Calculated properties

r2SCAN+rVV10 run on Mo(110), with half a layer of O in threefold hollows (2×1), after adsorbing 21.5 F per nm², removal of one surface atom as MoO2F2(g), 1.12 nm² cell (remark: not checked against measurements; a rebuilt layer, which a real surface needn't reach; an upper bound) finished: lowest removal energy found among the sites, with any ligands supplied by the surface = 5.53 eV
r2SCAN+rVV10 run on initially clean Al(110) after adsorption of 17.8 Cl atoms per nm², removal of one surface atom as AlCl3(g), in-plane supercell area: 0.90 nm2 (remark: not checked against measurements; a rebuilt layer, which a real surface needn't reach; an upper bound) finished: lowest removal energy found among the sites, with any ligands supplied by the surface = 0.82 eV
r2SCAN+rVV10 run on surface obtained by adsorbing 2.5 HCl per nm² on bare a-HfO2, removal of one surface atom as H2O(g), in-plane supercell area: 1.20 nm2 (remark: not checked against measurements; a rebuilt layer, which a real surface needn't reach; an upper bound; one patch of a glass that a learned potential made) finished: lowest removal energy found among the sites, with any ligands supplied by the surface = 1.50 eV
r2SCAN+rVV10 run on bare buckled-dimer Ge(100), p(2×2) cell, following bromine adsorption to 1.6 × 10¹⁴ cm⁻², removal of one surface atom as GeBr(g), in-plane supercell area: 1.28 nm2 (remark: not checked against measurements; an upper bound) finished: lowest removal energy found among the sites, with any ligands supplied by the surface = 4.40 eV
HSE06//r2SCAN+rVV10 run on initially bare Si(100), with buckled dimers (p(2×2)), after adsorbing 6.8 F per nm², removal of one surface atom as SiF(g), 1.18 nm² cell (remark: not checked against measurements; an upper bound) finished: lowest removal energy found among the sites, with any ligands supplied by the surface = 5.99 eV
RPBE//r2SCAN+rVV10 run on AlN(10-10), with one F on each top Al and one H on each top N, after adsorbing 4.3 HF per nm², removal of one surface atom as AlF3(g), 0.93 nm² cell (remark: not checked against measurements; a rebuilt layer, which a real surface needn't reach; an upper bound) finished: lowest removal energy found among the sites, with any ligands supplied by the surface = 1.49 eV
RPBE//r2SCAN+rVV10 run on initially bare Si0.5Ge0.5(100), with buckled dimers (p(2×2)), after adsorbing 13.1 F per nm², removal of one surface atom as GeF4(g), in-plane supercell area: 1.23 nm2 (remark: not checked against measurements; a rebuilt layer, which a real surface needn't reach; an upper bound; one random arrangement of the alloy) finished: lowest removal energy found among the sites, with any ligands supplied by the surface = 3.75 eV
rev-vdW-DF2//r2SCAN+rVV10 run on initially clean Cu(110) after adsorption of 11.2 O atoms per nm², removal of one surface atom as CuO(g), in-plane supercell area: 0.72 nm2 (remark: not checked against measurements; a rebuilt layer, which a real surface needn't reach; an upper bound; r2SCAN+rVV10's magnetism here may be an artefact) finished: lowest removal energy found among the sites, with any ligands supplied by the surface = 5.78 eV
RPBE//r2SCAN+rVV10 run on initially clean W(110) after adsorption of 3.5 O atoms per nm², removal of one surface atom as WO2(g), in-plane supercell area: 0.85 nm2 (remark: not checked against measurements; an upper bound) finished: lowest removal energy found among the sites, with any ligands supplied by the surface = 8.70 eV
rev-vdW-DF2//r2SCAN+rVV10 run on F-covered TiN(100) at a coverage of 5.6 F atoms/nm², starting from the clean surface, removal of one surface atom as TiF(g), in-plane supercell area: 0.71 nm2 (remark: not checked against measurements; an upper bound) finished: lowest removal energy found among the sites, with any ligands supplied by the surface = 7.88 eV
rev-vdW-DF2//r2SCAN+rVV10 run on MoS2 nanosheet one layer thick, carrying 11.5 F adatoms per square nanometre, removal of one surface atom as SF4(g), in-plane supercell area: 1.40 nm2 (remark: not checked against measurements; a rebuilt layer, which a real surface needn't reach; an upper bound; its electronic state is in doubt) finished: lowest removal energy found among the sites, with any ligands supplied by the surface = 10.16 eV
RPBE//r2SCAN+rVV10 run on 4H-SiC(0001), with one H on each top Si atom, after adsorbing 2.0 O per nm², removal of one surface atom as CO2(g), in-plane supercell area: 0.98 nm2 (remark: not checked against measurements; a rebuilt layer, which a real surface needn't reach; an upper bound; on the hexagonally stacked one of this polytype's two terraces) finished: lowest removal energy found among the sites, with any ligands supplied by the surface = 5.70 eV